Calculated properties

| formula | system | theory | remark | result |
|---|---|---|---|---|
| gaseous Hf(EtCp)(NMe2)2 | name: bis(dimethylamido)(ethylcyclopentadienyl)hafnium | ωB97M-V//ωB97X-D3(BJ) | more diffuse functions might bind the anion more | proportion of Hf 5d character in the extra electron's orbital in the optimised anion structure 53 %; proportion of Hf 6s character in the extra electron's orbital in the optimised anion structure 23 %; proportion of C 2p character in the extra electron's orbital in the optimised anion structure 14 %; contribution from outside the free atoms' occupied shells to the extra electron's orbital in the optimised anion 6 %; r.m.s. radius of the attached electron's orbital in the geometry-optimised anion 2.5 Å |
| gaseous Hf(NH2)2(NMe2) | name: diamido(dimethylamido)hafnium | ωB97M-V//ωB97X-D3(BJ) | - | proportion of Hf 5d character in the extra electron's orbital in the optimised anion structure 42 %; proportion of Hf 6s character in the extra electron's orbital in the optimised anion structure 40 %; contribution from outside the free atoms' occupied shells to the extra electron's orbital in the optimised anion 11 %; r.m.s. radius of the attached electron's orbital in the geometry-optimised anion 2.5 Å |
| gaseous HfCp(NH2) | name: amido(cyclopentadienyl)hafnium | ωB97M-V//ωB97X-D3(BJ) | - | proportion of Hf 5d character in the extra electron's orbital in the optimised anion structure 77 %; proportion of C 2p character in the extra electron's orbital in the optimised anion structure 13 %; proportion of Hf 6s character in the extra electron's orbital in the optimised anion structure 5 %; contribution from outside the free atoms' occupied shells to the extra electron's orbital in the optimised anion 4 %; r.m.s. radius of the attached electron's orbital in the geometry-optimised anion 1.9 Å |
| gaseous HfCpF2 | name: (cyclopentadienyl)difluorohafnium | ωB97M-V//ωB97X-D3(BJ) | - | proportion of Hf 5d character in the extra electron's orbital in the optimised anion structure 48 %; proportion of Hf 6s character in the extra electron's orbital in the optimised anion structure 39 %; proportion of C 2p character in the extra electron's orbital in the optimised anion structure 7 %; contribution from outside the free atoms' occupied shells to the extra electron's orbital in the optimised anion 6 %; r.m.s. radius of the attached electron's orbital in the geometry-optimised anion 2.2 Å |
| gaseous HfCp2H | name: bis(cyclopentadienyl)hydridohafnium | ωB97M-V//ωB97X-D3(BJ) | a ground state's spin is unsure; more diffuse functions might bind the anion more | proportion of Hf 5d character in the extra electron's orbital in the optimised anion structure 62 %; proportion of C 2p character in the extra electron's orbital in the optimised anion structure 32 %; contribution from outside the free atoms' occupied shells to the extra electron's orbital in the optimised anion 6 %; r.m.s. radius of the attached electron's orbital in the geometry-optimised anion 2.2 Å |
| gaseous Hf(NMe2)3(OH) | name: tris(dimethylamido)(hydroxo)hafnium | ωB97M-V//ωB97X-D3(BJ) | more diffuse functions might bind the anion more; the ion is at best metastable | proportion of Hf 5d character in the extra electron's orbital in the optimised anion structure 29 %; proportion of Hf 6s character in the extra electron's orbital in the optimised anion structure 23 %; proportion of H 1s character in the extra electron's orbital in the optimised anion structure 4 %; contribution from outside the free atoms' occupied shells to the extra electron's orbital in the optimised anion 33 %; r.m.s. radius of the attached electron's orbital in the geometry-optimised anion 2.9 Å |
| gaseous HfMeCl | name: chloro(methyl)hafnium | ωB97M-V//ωB97X-D3(BJ) | - | proportion of Hf 5d character in the extra electron's orbital in the optimised anion structure 90 %; contribution from outside the free atoms' occupied shells to the extra electron's orbital in the optimised anion 6 %; r.m.s. radius of the attached electron's orbital in the geometry-optimised anion 1.6 Å |
| gaseous HfCl(NMe2)2 | name: chlorobis(dimethylamido)hafnium | ωB97M-V//ωB97X-D3(BJ) | - | proportion of Hf 5d character in the extra electron's orbital in the optimised anion structure 48 %; proportion of Hf 6s character in the extra electron's orbital in the optimised anion structure 41 %; contribution from outside the free atoms' occupied shells to the extra electron's orbital in the optimised anion 6 %; r.m.s. radius of the attached electron's orbital in the geometry-optimised anion 2.3 Å |
| gaseous HfH2Cl | name: chlorodihydridohafnium | ωB97M-V//ωB97X-D3(BJ) | spin-contaminated | proportion of Hf 5d character in the extra electron's orbital in the optimised anion structure 58 %; proportion of Hf 6s character in the extra electron's orbital in the optimised anion structure 31 %; proportion of H 1s character in the extra electron's orbital in the optimised anion structure 4 %; contribution from outside the free atoms' occupied shells to the extra electron's orbital in the optimised anion 6 %; r.m.s. radius of the attached electron's orbital in the geometry-optimised anion 2.0 Å |
| gaseous Hf(NH2)(NMe2)3 | name: amidotris(dimethylamido)hafnium | ωB97M-V//ωB97X-D3(BJ) | the ion is at best metastable | proportion of Hf 5d character in the extra electron's orbital in the optimised anion structure 42 %; proportion of Hf 6s character in the extra electron's orbital in the optimised anion structure 24 %; proportion of N 2p character in the extra electron's orbital in the optimised anion structure 5 %; contribution from outside the free atoms' occupied shells to the extra electron's orbital in the optimised anion 20 %; r.m.s. radius of the attached electron's orbital in the geometry-optimised anion 2.5 Å |
| gaseous HfMe(NMe2) | name: (dimethylamido)(methyl)hafnium | ωB97M-V//ωB97X-D3(BJ) | more diffuse functions might bind the anion more | proportion of Hf 5d character in the extra electron's orbital in the optimised anion structure 91 %; contribution from outside the free atoms' occupied shells to the extra electron's orbital in the optimised anion 7 %; r.m.s. radius of the attached electron's orbital in the geometry-optimised anion 1.8 Å |
| gaseous HfCp2Br | name: bromobis(cyclopentadienyl)hafnium | ωB97M-V//ωB97X-D3(BJ) | - | proportion of Hf 5d character in the extra electron's orbital in the optimised anion structure 57 %; proportion of C 2p character in the extra electron's orbital in the optimised anion structure 28 %; proportion of Hf 6s character in the extra electron's orbital in the optimised anion structure 10 %; r.m.s. radius of the attached electron's orbital in the geometry-optimised anion 2.1 Å |